At the r2SCAN ΔSCF on r2SCAN+rVV10 geometries level, a surface Hf atom (bonded to 6 O, and to O of the adsorbate; 1.8 Å below the adsorbate-free surface's top heavy atom; one of 2 alike) beside reacted 2,2,6,6-tetramethyl-3,5-heptanedione (enol) (split into C11H19O2 (on Hf) and H (on O)) on hydroxylated monoclinic HfO2(-111), with 2.3 terminal OH and 2.3 bridging OH per nm² (coverage 0.57 per nm²) (remark: its lab check passed, but had no case like this; its calibration, in a metal, may not carry over; other products may be lower; less sure for a transition metal in a compound) shows a Hf 4f7/2 BE (vs. E_vac of the adsorbate-free surface, one-point calibration to experiment) of 21.45 eV.